DFT results

DFT (PBEsol) run on (101) surface of α-cristobalite SiO₂ with 4.9 Q³ silanols/nm², band of the Mo-O stretch of O bonded to Mo and Si (mixed with the Si-O stretch of O bonded to Mo and Si; one mode per cell) at the reacting site before the step O-MoCl4* + NH3 → O-MoCl3(NH2)* + HCl (earlier: MoCl5 binds at O-H and loses Cl as HCl), cell covering 1.6 square nanometres finished: average interatomic distance in the bonds that stretch = 1.792 Å
r2SCAN+rVV10 run on pristine Si(001)(2×1), band of the Si-Si stretch of Si bonded to three Cl and Si (mixed with the symmetric Si-Cl stretch of Cl bonded to Si; one mode per cell) at the reacting site after the step SiHCl3(g) → SiCl3* + H* (at the two atoms of one dimer (bare Si and bare Si)), cell covering 2.4 square nanometres (remark: the product may have lower forms) finished: average interatomic distance in the bonds that stretch = 2.335 Å, Cartesian spring constant between the bonded atoms along the internuclear axis = 9.4 eV/Å², contribution of the assigned motion to the band = 42 %
DFT (PBEsol) run on (0001)-oriented α-Al₂O₃ with a hydroxylated surface (15.3 bridging OH sites/nm²), band of the Mo-O stretch of O bonded to Al and Mo (one mode per cell) at the reacting site after the step O-H* + MoF6 → O-MoF5* + HF, cell covering 1.4 square nanometres (remark: the product may have lower forms) finished: average interatomic distance in the bonds that stretch = 1.763 Å
r2SCAN+rVV10 run on hydroxylated β-Ga2O3(010), with 5.8 terminal OH and 5.8 bridging OH per nm², band of the Ga-O stretch of OH bonded to Ga (the 3rd highest in wavenumber of 3 such; 2 modes per cell), 1.4 nm² cell finished: average interatomic distance in the bonds that stretch = 1.900 Å
r2SCAN+rVV10 run on β-Si₃N₄(0001) functionalized with NH₂ at 6.0/nm² and NH at 6.0/nm², band of the N-C stretch of CH3 bonded to N (mixed with the skeletal bend at N bonded to two C and Hf; the highest in wavenumber of 3 such; one mode per cell) at the reacting site after the step N-H* + Hf(NEtMe)4 → N-Hf(NEtMe)3* + HNEtMe, cell covering 1.5 square nanometres (remark: the product may have lower forms) finished: average interatomic distance in the bonds that stretch = 1.451 Å, Cartesian spring constant between the bonded atoms along the internuclear axis = 19.5 eV/Å², contribution of the assigned motion to the band = 21 %
rev-vdW-DF2 run on Ge(111):H, band of the symmetric As-H stretch of AsH2 bonded to Ge (one mode per cell) at the reacting site after the step AsH3(g) + H* → AsH2* + H2(g) (at a surface Ge atom), cell covering 1.2 square nanometres (remark: the product may have lower forms) finished: average interatomic distance in the bonds that stretch = 1.538 Å
DFT (PBEsol) run on fluorinated monoclinic HfO2(-111), with 18.3 F per nm², band of the Hf-F stretch of F bonded to Hf (6 modes per cell), cell covering 1.3 square nanometres finished: average interatomic distance in the bonds that stretch = 1.890 Å